{"compound": "trigonal In5AlN3P3", "space_group": "P3m1", "system": "sheared by +5.4% between the [0001] and [1-100] axes", "method": "DFT (PBEsol)", "average DOS within approximately ±0.4 eV of the Fermi level [states/eV per atom]": 0.068, "total energy per atom referenced to zero strain [meV per atom]": 5.134, "τ [GPa]": 1.579}
{"compound": "hexagonal TaAu2Al", "space_group": "P63/mmc", "method": "vdW-DF2", "volume per atom [Å³/atom]": 19}
{"compound": "rhombohedral COSe", "space_group": "R3m", "method": "PET-OMat-S+D3(BJ) (machine-learned potential)", "remark": "without LO-TO splitting", "highest optical phonon frequency at Γ [cm^-1]": 1988}
{"compound": "MgCuAl", "space_group": "Imma", "method": "r2SCAN meta-GGA", "volume per atom [Å³/atom]": 16}
{"compound": "trigonal ordered Sc0.25Ga0.25Al0.5N", "space_group": "P3m1", "system": "under an applied pressure of 3 GPa", "method": "r2SCAN meta-GGA", "volume per atom [Å³/atom]": 11}
{"compound": "tetragonal ordered Cd0.2Zn0.8S0.2Se0.8", "space_group": "I-4m2", "method": "PET-OMAD-S+D3(BJ) (machine-learned potential)", "E_f [eV per atom]": -0.6}
{"compound": "Mg3N2", "space_group": "R-3c", "system": "-1% uniaxial strain along [0001]", "method": "r2SCAN meta-GGA", "average Poisson strain [%]": 0.186}
{"compound": "CaSn2", "space_group": "Cmcm", "method": "MACE-MPA-0 (machine-learned potential)", "E_f [eV per atom]": -0.4}
{"compound": "orthorhombic ordered Mg0.25Zn0.75O", "space_group": "Cmmm", "system": "-3.6% axial strain in the [100] direction", "method": "PET-MAD-S 1.6 (machine-learned potential)", "total energy per atom referenced to zero strain [meV per atom]": 9.924, "longitudinal stress in uniaxial tension (+) or compression (−) [GPa]": -9.397}
{"compound": "GaBNP", "space_group": "P3m1", "system": "-3% biaxial strain in the (10-10) plane", "method": "DFT (PBEsol)", "calculated VBM–CBM gap [eV]": 0.4}
{"compound": "orthorhombic Cu2SiS3", "space_group": "Cmc21", "system": "biaxially strained by +0.75% in the (010) plane", "method": "r2SCAN meta-GGA", "first-shell Cu bond distance (max.) [Å]": 2.316, "strain perpendicular to the (010) plane [%]": -0.596}
{"compound": "Al3B2As5", "space_group": "R3m", "method": "DFT (PBEsol)", "E_f [eV per atom]": -0.1}